Te2Se in P63mc, sheet, 2 layers; rVV10; electron effective mass: 0.08 m_e